Calculated properties

HSE06 gives LiHfIrGe (space group F4̄3m, #216) a calculated E_g of 2.0 eV.
MACE-MPA-0 (machine-learned potential) gives Ti₄CuAgAl₆ (space group C2/m, #12) a formation enthalpy of -0.3 eV/atom.